Q: What does r2SCAN+rVV10 give for the etch step (*O)2SiF2 + HCl(g) → (*O)SiClF2 + *OH (HCl breaking the Si-O back bond; once the site has reacted with 1 HF) on a-SiO2 (1.4 free OH nm⁻²) (at the Si that starts bonded to F at 1.58, F at 1.58, O at 1.59 and O at 1.60 Å, whose 1.60 Å bond breaks, 1.45 nm² cell) (remark: one patch of a glass that a learned potential made; one site of one small amorphous model; the surface is metastable, as it has a lower form)?
A: The change in the cell's outward dipole (with the products adsorbed, from the surface before the step) is 0.10 e Å.

Task: estimate the HSE06 on r2SCAN geometries result for an O atom (bonded to 3 In and 1 Zn; 3.84 Å from the defect) at interstitial H (charge +1; as a hydroxyl; nearest metals Ga at 2.3 Å, Ga at 2.7 Å, In at 2.8 Å, Zn at 2.9 Å and In at 3.0 Å) in amorphous InGaZnO4 generated with a cooling rate of 3 K/ps (remark: such values missed their lab check; a learned potential made the glass; includes a lasting rearrangement of the glass; the sign means little, as η is near 1).
Answer: quadrupole coupling C_Q of ¹⁷O -1.63 MHz

Q: What does RPBE-D3//r2SCAN+rVV10 give for SiH2(NHtBu)2 adsorbed on Si(100)-(2×1), with one F on each dimer atom (coverage 0.42 per nm², intact) (remark: not checked against measurements)?
A: The adsorption energy (negative if bound) is -0.46 eV.

Q: What does rev-vdW-DF2 give for cyclic CH2CH2CH2CH2CH2CH2CH2CH2 adsorbed on the Rh(211) surface (remark: this method missed its lab check)?
A: The adsorption energy (negative if bound) is -0.97 eV and the formation energy (against CH4(g) and H2(g)) is 4.50 eV.

Task: estimate the PBEsol on HSE06 geometries result for the S_O defect in monoclinic HfO2 (space group #14) (charge +1, spin 1/2, on the O site with 3 Hf at a mean 2.08 Å, about C1 symmetry, nucleus: Hf with 6 O at 2.06 to 2.17 Å and 1 S at 2.44 Å, 2.44 Å from the atom with the most spin) (remark: this charge is never the stable one).
Answer: net spin on the atom (in its Voronoi cell) 0.001 electrons

Task: estimate the r²SCAN result for (01-12) cleavage of hexagonal Ru (space group #194) (cut between atomic planes 0.53 Å apart).
Answer: traction (at a rigid opening of 1.05 Å) 34.0 GPa, traction (at a rigid opening of 1.4 Å) 25.5 GPa, traction (at a rigid opening of 1.9 Å) 15.6 GPa, traction (at a rigid opening of 2.6 Å) 7.07 GPa and traction (at a rigid opening of 3.6 Å) 2.16 GPa

Task: estimate the r2SCAN+rVV10//rev-vdW-DF2 result for the reaction N2H4* → 2 NH2* on Mo(110) precovered with 1.1 PhEt per nm² (1.75 nm² cell, PhEt: ethylbenzene) (remark: the same calculation in rev-vdW-DF2 missed its lab check on clean surfaces' barriers; the clean surface's cell may differ in width).
Answer: energy of the transition state less that on the clean surface, both relative to the gas 0.23 eV